DFT results

According to LAK, Al6 Re1 in No. 63 (remark: not checked against measurements) has a ballistic conductance per unit area across the (111) plane of 0.256 ×10¹⁵ S/m² and a mean ballistic G/A, averaged over all planes of 0.259 ×10¹⁵ S/m².
According to hybrid DFT (HSE06), B2 RuAl in Pm-3m (r2SCAN structure) has a ballistic conductance per unit area across the (001) plane of 1.22 ×10¹⁵ S/m², a ballistic conductance per unit area across the (110) plane of 1.31 ×10¹⁵ S/m² and a ballistic conductance per unit area across the (111) plane of 1.34 ×10¹⁵ S/m².
At the DFT (r2SCAN) level, delta-elemental gallium in No. 166 (r2SCAN structure) shows a ballistic conductance per unit area across the (0001) plane of 0.727 ×10¹⁵ S/m², a ballistic conductance per unit area across the (10-10) plane of 0.672 ×10¹⁵ S/m², a ballistic conductance per unit area across the (11-20) plane of 0.667 ×10¹⁵ S/m² and a ballistic conductance per unit area across the (10-11) plane of 0.665 ×10¹⁵ S/m².
At the hybrid DFT (HSE06) level, Heusler Pd2ZrAl in Fm-3m (r2SCAN structure) (remark: the lattice has imaginary phonons at 295 K in one or more functionals) shows a ballistic conductance per unit area across the (001) plane of 0.591 ×10¹⁵ S/m², a ballistic conductance per unit area across the (110) plane of 0.654 ×10¹⁵ S/m² and a ballistic conductance per unit area across the (111) plane of 0.699 ×10¹⁵ S/m².
According to r2SCAN + SOC, alpha-Rh₂As (r2SCAN structure) has a ballistic conductance per unit area across the (001) plane of 0.747 ×10¹⁵ S/m², a ballistic conductance per unit area across the (110) plane of 0.708 ×10¹⁵ S/m² and a ballistic conductance per unit area across the (111) plane of 0.722 ×10¹⁵ S/m².
According to DFT (PBEsol), Al1 Pd2 Sr2 in No. 43 (r2SCAN structure, axes c < a < b) has a ballistic conductance per unit area across the (111) plane of 0.232 ×10¹⁵ S/m².
At the DFT (PBEsol) level, Hf1 P1 V1 in No. 62 (r2SCAN structure, axes b < a < c) shows a ballistic conductance per unit area across the (001) plane of 0.394 ×10¹⁵ S/m², a ballistic conductance per unit area across the (100) plane of 0.416 ×10¹⁵ S/m², a ballistic conductance per unit area across the (010) plane of 0.348 ×10¹⁵ S/m², a ballistic conductance per unit area across the (110) plane of 0.361 ×10¹⁵ S/m², a ballistic conductance per unit area across the (101) plane of 0.405 ×10¹⁵ S/m² and a ballistic conductance per unit area across the (011) plane of 0.350 ×10¹⁵ S/m².
At the hybrid DFT (HSE06) level, B6 Ni12 Sr1 in No. 166 (r2SCAN structure) shows a ballistic conductance per unit area across the (0001) plane of 0.483 ×10¹⁵ S/m², a ballistic conductance per unit area across the (10-10) plane of 0.491 ×10¹⁵ S/m², a ballistic conductance per unit area across the (11-20) plane of 0.483 ×10¹⁵ S/m² and a ballistic conductance per unit area across the (10-11) plane of 0.476 ×10¹⁵ S/m².
According to DFT (PBEsol), Ir3 La7 in No. 186 (r2SCAN structure) has a ballistic conductance per unit area across the (0001) plane of 0.316 ×10¹⁵ S/m², a ballistic conductance per unit area across the (10-10) plane of 0.232 ×10¹⁵ S/m², a ballistic conductance per unit area across the (11-20) plane of 0.233 ×10¹⁵ S/m² and a ballistic conductance per unit area across the (10-11) plane of 0.299 ×10¹⁵ S/m².
According to DFT (r2SCAN), trigonal iridium ditelluride (r2SCAN structure) (remark: without dispersion, so weakly bound layers or chains may lie too far apart) has a ballistic conductance per unit area across the (0001) plane of 0.430 ×10¹⁵ S/m², a ballistic conductance per unit area across the (10-10) plane of 0.602 ×10¹⁵ S/m², a ballistic conductance per unit area across the (11-20) plane of 0.598 ×10¹⁵ S/m² and a ballistic conductance per unit area across the (10-11) plane of 0.556 ×10¹⁵ S/m².
At the r2SCAN + SOC level, Al3 Pt5 in No. 55 (r2SCAN structure, axes c < a < b) shows a ballistic conductance per unit area across the (001) plane of 0.331 ×10¹⁵ S/m², a ballistic conductance per unit area across the (100) plane of 0.301 ×10¹⁵ S/m², a ballistic conductance per unit area across the (010) plane of 0.409 ×10¹⁵ S/m², a ballistic conductance per unit area across the (110) plane of 0.336 ×10¹⁵ S/m², a ballistic conductance per unit area across the (101) plane of 0.322 ×10¹⁵ S/m² and a ballistic conductance per unit area across the (011) plane of 0.355 ×10¹⁵ S/m².
According to DFT (PBEsol), Ca1 Pd1 Sn2 in No. 63 (r2SCAN structure, axes a < c < b) has a ballistic conductance per unit area across the (111) plane of 0.438 ×10¹⁵ S/m².
At the TASK level, B2 OsAl (remark: not checked against measurements) shows a ballistic conductance per unit area across the (001) plane of 1.26 ×10¹⁵ S/m², a ballistic conductance per unit area across the (110) plane of 1.36 ×10¹⁵ S/m², a ballistic conductance per unit area across the (111) plane of 1.38 ×10¹⁵ S/m² and a mean ballistic G/A, averaged over all planes of 1.34 ×10¹⁵ S/m².
At the LAK level, Al1 Pd2 in No. 62 (r2SCAN structure, axes b < a < c) shows a ballistic conductance per unit area across the (111) plane of 0.610 ×10¹⁵ S/m².
At the r2SCAN + SOC level, Ag2 La1 Si2 in No. 139 (r2SCAN structure) shows a ballistic conductance per unit area across the (001) plane of 0.360 ×10¹⁵ S/m², a ballistic conductance per unit area across the (100) plane of 0.354 ×10¹⁵ S/m², a ballistic conductance per unit area across the (110) plane of 0.343 ×10¹⁵ S/m², a ballistic conductance per unit area across the (101) plane of 0.362 ×10¹⁵ S/m² and a ballistic conductance per unit area across the (111) plane of 0.353 ×10¹⁵ S/m².
At the LAK level, NaCl-type yttrium monotelluride (r2SCAN structure) (remark: without dispersion, so weakly bound layers or chains may lie too far apart; the lattice has imaginary phonons at 295 K in one or more functionals) shows a ballistic conductance per unit area across the (001) plane of 0.562 ×10¹⁵ S/m², a ballistic conductance per unit area across the (110) plane of 0.624 ×10¹⁵ S/m² and a ballistic conductance per unit area across the (111) plane of 0.654 ×10¹⁵ S/m².
According to LAK, copper in No. 225 (remark: not checked against measurements) has a ballistic conductance per unit area across the (001) plane of 1.10 ×10¹⁵ S/m², a ballistic conductance per unit area across the (110) plane of 1.17 ×10¹⁵ S/m², a ballistic conductance per unit area across the (111) plane of 1.11 ×10¹⁵ S/m² and a mean ballistic G/A, averaged over all planes of 1.14 ×10¹⁵ S/m².
According to LAK, Mo1 Pt2 Si3 in No. 26 (r2SCAN structure, axes a < c < b) has a ballistic conductance per unit area across the (001) plane of 0.346 ×10¹⁵ S/m², a ballistic conductance per unit area across the (100) plane of 0.315 ×10¹⁵ S/m², a ballistic conductance per unit area across the (010) plane of 0.191 ×10¹⁵ S/m², a ballistic conductance per unit area across the (110) plane of 0.302 ×10¹⁵ S/m², a ballistic conductance per unit area across the (101) plane of 0.352 ×10¹⁵ S/m² and a ballistic conductance per unit area across the (011) plane of 0.307 ×10¹⁵ S/m².
At the hybrid DFT (HSE06) level, Pt1 Sn4 in No. 68 (r2SCAN structure, axes c < a < b) shows a ballistic conductance per unit area across the (001) plane of 0.294 ×10¹⁵ S/m², a ballistic conductance per unit area across the (100) plane of 0.272 ×10¹⁵ S/m², a ballistic conductance per unit area across the (010) plane of 0.278 ×10¹⁵ S/m², a ballistic conductance per unit area across the (110) plane of 0.280 ×10¹⁵ S/m², a ballistic conductance per unit area across the (101) plane of 0.287 ×10¹⁵ S/m² and a ballistic conductance per unit area across the (011) plane of 0.306 ×10¹⁵ S/m².
At the TASK level, B2 PdBe in Pm-3m (remark: not checked against measurements; the lattice has imaginary phonons at 295 K in one or more functionals) shows a ballistic conductance per unit area across the (001) plane of 0.955 ×10¹⁵ S/m², a ballistic conductance per unit area across the (110) plane of 0.966 ×10¹⁵ S/m², a ballistic conductance per unit area across the (111) plane of 1.01 ×10¹⁵ S/m² and a mean ballistic G/A, averaged over all planes of 0.981 ×10¹⁵ S/m².
According to RPBE, C2 Lu1 Ni1 in No. 38 (remark: not checked against measurements; the lattice has imaginary phonons at 295 K in one or more functionals) has a ballistic conductance per unit area across the (111) plane of 0.426 ×10¹⁵ S/m² and a mean ballistic G/A, averaged over all planes of 0.356 ×10¹⁵ S/m².
According to r2SCAN + SOC, Ca5 Ir1 in No. 62 (r2SCAN structure, axes c < a < b) has a ballistic conductance per unit area across the (001) plane of 0.240 ×10¹⁵ S/m², a ballistic conductance per unit area across the (100) plane of 0.239 ×10¹⁵ S/m², a ballistic conductance per unit area across the (010) plane of 0.226 ×10¹⁵ S/m², a ballistic conductance per unit area across the (110) plane of 0.236 ×10¹⁵ S/m², a ballistic conductance per unit area across the (101) plane of 0.232 ×10¹⁵ S/m² and a ballistic conductance per unit area across the (011) plane of 0.242 ×10¹⁵ S/m².
According to LAK, Ca1 Cd2 Pd1 in No. 62 (r2SCAN structure, axes c < a < b) has a ballistic conductance per unit area across the (001) plane of 0.419 ×10¹⁵ S/m², a ballistic conductance per unit area across the (100) plane of 0.462 ×10¹⁵ S/m², a ballistic conductance per unit area across the (010) plane of 0.510 ×10¹⁵ S/m², a ballistic conductance per unit area across the (110) plane of 0.497 ×10¹⁵ S/m², a ballistic conductance per unit area across the (101) plane of 0.437 ×10¹⁵ S/m² and a ballistic conductance per unit area across the (011) plane of 0.439 ×10¹⁵ S/m².
According to r2SCAN + SOC, Mo1 Ni3 in No. 59 (with the a axis shorter than b) (remark: not checked against measurements) has a ballistic conductance per unit area across the (111) plane of 0.680 ×10¹⁵ S/m² and a mean ballistic G/A, averaged over all planes of 0.713 ×10¹⁵ S/m².